First-principles data

Within PBE0-D3(BJ)/SMD//B3LYP-D4 with no outer waters and a literature proton hydration energy, the dissociation equilibrium [Zr(H2PO4)(OH)(H2O)6]²⁺ ⇄ H⁺ + [Zr(HPO4)(OH)(H2O)4]⁺ + 2 H2O in aqueous medium (ligand, in any protonation state: phosphate) (remark: the same calculation in ωB97M-V/SMD missed its lab check; the method's mean absolute error on like measurements is 4.1 log units) is found to have a dissociation constant (pKa, 25 °C) of -5.2.

the aqueous equilibrium [La(C2HO4)(H2O)7]²⁺ ⇌ [La(C2O4)(H2O)6]⁺ + H2O + H⁺ (ligand, in any protonation state: oxalate) was studied in ωB97M-V/SMD//B3LYP-D4 with 12 explicit outer waters (remark: this method missed its lab check; the method's mean absolute error on like measurements is 1.6 log units), where its dissociation constant (pKa, 25 °C) equals 0.2 and its standard free energy of reaction (ΔG°_r, 25 °C) equals 0.9 kJ/mol.